DFT results

Formula  Symmetry  System  Functional  Remark  Result
CaRhP  I4$_{1}$md, #109  -  GGA-PBEsol  -  in-plane ρλ product 18.47 10⁻¹⁶ Ω m²; product of resistivity and electron mean free path along the c direction 32.86 10⁻¹⁶ Ω m²; ν$_{H}$ 0.344; polycrystalline longitudinal sound velocity 5.589 km s⁻¹; transverse acoustic velocity v$_{T}$ in polycrystalline form 2.726 km s⁻¹; θ$_{D}$ from the mean sound velocity 343.7 K
BaLa$_{2}$Ag$_{3}$  P4/mmm, #123  -  GGA-PBEsol  -  in-plane ρλ product 11.25 10⁻¹⁶ Ω m²; product of resistivity and electron mean free path along the c direction 17.66 10⁻¹⁶ Ω m²; ν$_{H}$ 0.336; polycrystalline longitudinal sound velocity 3.046 km s⁻¹; transverse acoustic velocity v$_{T}$ in polycrystalline form 1.516 km s⁻¹; θ$_{D}$ from the mean sound velocity 166.4 K
TiGaAl2  I4/mmm  -  r2SCAN meta-GGA  -  in-plane ρλ product 13.47 10⁻¹⁶ Ω m²; product of resistivity and electron mean free path along the c direction 15.43 10⁻¹⁶ Ω m²
Sc$_{3}$PtZn$_{2}$  P-3m1, #164  -  GGA-PBEsol  -  in-plane ρλ product 11.73 10⁻¹⁶ Ω m²; product of resistivity and electron mean free path along the c direction 16.73 10⁻¹⁶ Ω m²; ν$_{H}$ 0.315; polycrystalline longitudinal sound velocity 4.754 km s⁻¹; transverse acoustic velocity v$_{T}$ in polycrystalline form 2.469 km s⁻¹; θ$_{D}$ from the mean sound velocity 316.2 K
AuGe  P6$_{3}$/mmc, #194  -  r2SCAN meta-GGA  -  in-plane ρλ product 9.669 10⁻¹⁶ Ω m²; product of resistivity and electron mean free path along the c direction 10.75 10⁻¹⁶ Ω m²
CaAuZn2  R3m  -  r2SCAN meta-GGA  -  in-plane ρλ product 9.292 10⁻¹⁶ Ω m²; product of resistivity and electron mean free path along the c direction 17.96 10⁻¹⁶ Ω m²
CaMgSn  P63mc  -  GGA-PBEsol  -  in-plane ρλ product 58.99 10⁻¹⁶ Ω m²; product of resistivity and electron mean free path along the c direction 85.31 10⁻¹⁶ Ω m²; ν$_{H}$ 0.195; polycrystalline longitudinal sound velocity 4.614 km s⁻¹; transverse acoustic velocity v$_{T}$ in polycrystalline form 2.841 km s⁻¹; θ$_{D}$ from the mean sound velocity 315.4 K
Mo$_{3}$AsP$_{2}$  P-6m2, #187  -  GGA-PBEsol  -  in-plane ρλ product 12.02 10⁻¹⁶ Ω m²; product of resistivity and electron mean free path along the c direction 9.475 10⁻¹⁶ Ω m²; ν$_{H}$ 0.253; polycrystalline longitudinal sound velocity 7.087 km s⁻¹; transverse acoustic velocity v$_{T}$ in polycrystalline form 4.074 km s⁻¹; θ$_{D}$ from the mean sound velocity 550.4 K
MgTiPdIn  P4mm, #99  constrained to the MgTiCuIn lattice  r2SCAN meta-GGA  -  in-plane ρλ product 17.30 10⁻¹⁶ Ω m²; product of resistivity and electron mean free path along the c direction 9.125 10⁻¹⁶ Ω m²
CoAgSn$_{2}$  P-3m1, #164  -  r²SCAN+rVV10  -  in-plane ρλ product 7.749 10⁻¹⁶ Ω m²; product of resistivity and electron mean free path along the c direction 32.62 10⁻¹⁶ Ω m²
Ag$_{4}$RhNi  I422, #97  -  GGA-PBEsol  -  in-plane ρλ product 14.02 10⁻¹⁶ Ω m²; product of resistivity and electron mean free path along the c direction 7.488 10⁻¹⁶ Ω m²
TiTaHfRu$_{3}$  P3m1, #156  -  GGA-PBEsol  -  in-plane ρλ product 13.85 10⁻¹⁶ Ω m²; product of resistivity and electron mean free path along the c direction 12.13 10⁻¹⁶ Ω m²; ν$_{H}$ 0.324; polycrystalline longitudinal sound velocity 5.354 km s⁻¹; transverse acoustic velocity v$_{T}$ in polycrystalline form 2.731 km s⁻¹; θ$_{D}$ from the mean sound velocity 366.4 K
MgScIrPt  P4mm, #99  -  GGA-PBEsol  -  in-plane ρλ product 34.11 10⁻¹⁶ Ω m²; product of resistivity and electron mean free path along the c direction 19.21 10⁻¹⁶ Ω m²; ν$_{H}$ 0.331
TiSb$_{2}$  I4/mmm, #139  -  optB88-vdW  -  in-plane ρλ product 11.62 10⁻¹⁶ Ω m²; product of resistivity and electron mean free path along the c direction 11.33 10⁻¹⁶ Ω m²
Si$_{2}$Al  P4/mmm, #123  -  GGA-PBEsol  -  in-plane ρλ product 5.589 10⁻¹⁶ Ω m²; product of resistivity and electron mean free path along the c direction 5.555 10⁻¹⁶ Ω m²
Ba$_{2}$NiGe  R3m, #160  constrained to the Ba$_{2}$PdGe lattice  r2SCAN meta-GGA  -  in-plane ρλ product 37.39 10⁻¹⁶ Ω m²; product of resistivity and electron mean free path along the c direction 138.1 10⁻¹⁶ Ω m²
Lu$_{2}$InS  R-3m, #166  -  r2SCAN meta-GGA  -  in-plane ρλ product 16.41 10⁻¹⁶ Ω m²; product of resistivity and electron mean free path along the c direction 21.53 10⁻¹⁶ Ω m²
PtIn  P6$_{3}$/mmc, #194  -  r2SCAN meta-GGA  -  in-plane ρλ product 10.61 10⁻¹⁶ Ω m²; product of resistivity and electron mean free path along the c direction 19.68 10⁻¹⁶ Ω m²
LaZr2N3  I4/mmm  -  GGA-PBEsol  -  in-plane ρλ product 12.91 10⁻¹⁶ Ω m²; product of resistivity and electron mean free path along the c direction 12.16 10⁻¹⁶ Ω m²; ν$_{H}$ 0.251; polycrystalline longitudinal sound velocity 6.959 km s⁻¹; transverse acoustic velocity v$_{T}$ in polycrystalline form 4.012 km s⁻¹; θ$_{D}$ from the mean sound velocity 553.0 K
Si$_{3}$C  R3m, #160  under an applied pressure of 5 GPa  r2SCAN meta-GGA  doubtful: the k-mesh, or the interpolation on it, may be too coarse  in-plane ρλ product 18.60 10⁻¹⁶ Ω m²; product of resistivity and electron mean free path along the c direction 26.78 10⁻¹⁶ Ω m²
CaNiSi$_{2}$  R-3m, #166  -  r²SCAN+rVV10  -  in-plane ρλ product 13.72 10⁻¹⁶ Ω m²; product of resistivity and electron mean free path along the c direction 22.97 10⁻¹⁶ Ω m²
TaW4Nb  P-3m1  -  GGA-PBEsol  -  in-plane ρλ product 8.413 10⁻¹⁶ Ω m²; product of resistivity and electron mean free path along the c direction 8.190 10⁻¹⁶ Ω m²; ν$_{H}$ 0.311; polycrystalline longitudinal sound velocity 5.054 km s⁻¹; transverse acoustic velocity v$_{T}$ in polycrystalline form 2.647 km s⁻¹; θ$_{D}$ from the mean sound velocity 348.5 K
ZrAgSn  I4mm  on the lattice of ZrAgAl  r2SCAN meta-GGA  -  in-plane ρλ product 10.55 10⁻¹⁶ Ω m²; product of resistivity and electron mean free path along the c direction 22.57 10⁻¹⁶ Ω m²
LaYCu$_{2}$Ge$_{2}$  P-3m1, #164  -  GGA-PBEsol  -  in-plane ρλ product 26.22 10⁻¹⁶ Ω m²; product of resistivity and electron mean free path along the c direction 51.38 10⁻¹⁶ Ω m²; ν$_{H}$ 0.244; polycrystalline longitudinal sound velocity 4.908 km s⁻¹; transverse acoustic velocity v$_{T}$ in polycrystalline form 2.856 km s⁻¹; θ$_{D}$ from the mean sound velocity 348.7 K